Computed values

Task: estimate the r²SCAN result for an O atom (bonded to 1 In and 2 Zn; 3.95 Å from the defect) at interstitial H (charge -1; as a hydroxyl; nearest metals Zn at 2.7 Å, In at 2.7 Å, In at 2.8 Å, Zn at 2.8 Å and In at 3.0 Å) in amorphous InZnO_x (In/Zn = 1/1) (remark: not checked against measurements; a learned potential made the glass; it may ionize in a larger cell; metals trap two of the electrons, and in HSE06 such forms are almost never as stable as charge +1; includes a lasting rearrangement of the glass; without the cell's charged background, about 0.2 eV higher per unit of positive charge; with the core hole its sign may differ).
Answer: initial-state O 1s core-level binding energy shift relative to the O average in the defect-free film -0.37 eV and defect-induced initial-state shift in the O 1s binding energy of the same atom 0.14 eV

Task: estimate the r2SCAN with a full core hole result for an O atom (neighbours In at 2.05 Å (which has 6 O), In at 2.12 Å (5 O), In at 2.13 Å (6 O)) in a-InGaZnO₄ (defect-free, quenched sample 6, 1 eV broadening, energy scale calibrated to ZnO's measured peak) (remark: such values missed their lab check; a learned potential made the glass).
Answer: rising-edge energy at 0.25 Mb in the O K-edge absorption spectrum 531.32 eV, center of gravity of the O K-edge absorption from 528 to 548 eV 538.33 eV, O K-edge XAS peak position (1st of 4 peaks) 532.7 eV, O K-edge absorption peak energy (2nd of 4 peaks) 534.8 eV, energy position of peak 3 of 4 in the O K-edge absorption spectrum 537.8 eV and oxygen K-edge absorption peak energy (4th of 4 peaks) 546.8 eV

Task: estimate the transition-state theory on PBE0-D3(BJ) on r2SCAN+rVV10 geometries result for one HCl molecule in hydrogen-containing amorphous carbon (36 at.% H, cell formula C₉₆H₅₄) (remark: not checked against measurements; the glass is a bond-switching model; for the intact gas, which may also react with the glass; uncertain by an order of magnitude or more; a real film may be far more permeable; in some cells a lower path may be missing).
Answer: base-10 logarithm of the dilute-gas permeability P in mol/(m s Pa) at 200 °C, median across 5 cells -38.7 and base-10 logarithm of the dilute-gas permeability P in mol/(m s Pa) at 400 °C, median across 5 cells -31.7

Task: estimate the transition-state theory on rev-vdW-DF2//r2SCAN+rVV10 result for the reaction N-H* + N-SiCl3* → (N)2SiCl2* + HCl (later ligand exchange; following N-H* + SiCl4 → N-SiCl3* + HCl; the grafted Si is bonded to one NH of the surface) on β-Si₃N₄(0001), surface coverage 6.0 NH₂ nm⁻² and 6.0 NH nm⁻² (1.50 nm² cell) (remark: r2SCAN+rVV10 missed its lab check on barriers).
Answer: log10 of the rate constant in s⁻¹ at 100 °C -12.0, log10 of the rate constant in s⁻¹ at 200 °C -7.0, log10 of the rate constant in s⁻¹ at 300 °C -3.7 and log10 of the rate constant in s⁻¹ at 400 °C -1.4